Computed values

PET-OMat-S (machine-learned potential) run on tetragonal Si2CGe (P-4m2), (001)-plane biaxial strain: -2% finished: cell volume per atom = 15.0 Å³ per atom
MACE-MPA-0 (machine-learned potential) run on orthorhombic Sr2ZrSnO6 (Pmm2) finished: cell volume per atom = 14.3 Å³ per atom